Simulation summary

Calculations on substitutional F on the O site complexed with substitutional Sc on the Zr site in monoclinic zirconium dioxide (charge +1, spin 1/2, on the O site with 3 Zr at a mean 2.09 Å, about C1 symmetry, nucleus: O with 1 Sc at 2.16 Å and 2 Zr at 2.19 to 2.26 Å, with the most spin) with r2SCAN on HSE06 geometries yield a ¹⁷O quadrupolar coupling constant C_Q of -12.6 MHz and a Voronoi spin population of the atom of 0.718 electrons.
With CCSD(T)//ωB97X-D3(BJ), we obtain for the loss of NH3 from SnCl4(NH3) to give SnCl4 in the gas phase (remark: not checked against measurements) a bond cleavage energy at 0 K of 0.59 eV.